Simulation summary

Q: What does r2SCAN ΔSCF on r2SCAN+rVV10 geometries give for a surface O atom (bonded to H and Si, and to Hf of the adsorbate; level with the adsorbate-free surface's top heavy atom) beside the adsorbed product of the step O-H* + Hf(OEt)4 → O-Hf(OEt)3* + EtOH on (101) face of alpha-cristobalite SiO2 carrying 4.9 hydroxyls per square nanometre as single silanols (surface coverage 0.61 nm⁻²) (remark: its lab check passed, but had no case like this; the product may have lower forms)?
A: The O 1s core ionization energy (relative to the vacuum level of the surface with no adsorbate, calibrated using one experimental peak) is 538.99 eV, the O 1s binding energy shift relative to the substrate peak is 1.01 eV, the initial-state term of ΔE_B(O 1s) relative to the substrate line is 0.78 eV and the ΔBE_final(O 1s) vs. substrate peak is 0.23 eV.

Q: What does r2SCAN ΔSCF on r2SCAN+rVV10 geometries give for a surface O atom (bonded to H and 2 Al, and to Zr of the adsorbate; level with the adsorbate-free surface's top heavy atom) beside the adsorbed product of the step O-H* + O-ZrCl3* → (O)2ZrCl2* + HCl (earlier: ZrCl4 binds at O-H and loses Cl as HCl) on hydroxylated α-Al2O3(0001), with 15.3 bridging OH per nm² (coverage 0.73 per nm²) (remark: its lab check passed, but had no case like this; the product may have lower forms)?
A: The O 1s core ionization energy (relative to the vacuum level of the surface with no adsorbate, calibrated using one experimental peak) is 535.76 eV, the O 1s binding energy shift relative to the substrate peak is 1.52 eV, the initial-state term of ΔE_B(O 1s) relative to the substrate line is 0.86 eV and the ΔBE_final(O 1s) vs. substrate peak is 0.66 eV.

Q: What does PBEsol ΔSCF on r2SCAN+rVV10 geometries give for a surface O atom (bonded to 3 Hf, and to Mo of the adsorbate; 1.2 Å below the adsorbate-free surface's top heavy atom) beside the adsorbed product of the step MoO2Cl2 → MoO2Cl* + Cl* on clean monoclinic HfO2(-111) slab (surface coverage 0.76 nm⁻²) (remark: its lab check passed, but had no case like this; the product may have lower forms)?
A: The O 1s core ionization energy (relative to the vacuum level of the surface with no adsorbate, calibrated using one experimental peak) is 535.77 eV and the O 1s binding energy shift relative to the substrate peak is 0.12 eV.